First-principles data

We ran r²SCAN molecular dynamics on the N primary knock-on atom (PKA) in BN in F$\bar{4}$3m, cubic (184-atom cell, T = 0 K, struck atom bound to 4 B atoms, initial momentum tilted about 3° from [$\bar{1}$$\bar{1}$$\bar{1}$] and 3° from the direction of a bonding partner, B atom 1.6 Å forward along the recoil axis at a lateral offset of 0.1 Å) and found that its maximum excursion d$_{max}$ of the primary knock-on atom (PKA) following a recoil of 88.7 eV is 1.09 Å, its maximum excursion d$_{max}$ of the primary knock-on atom (PKA) following a recoil of 97.2 eV is 1.14 Å and its maximum excursion d$_{max}$ of the primary knock-on atom (PKA) following a recoil of 106 eV is 1.33 Å.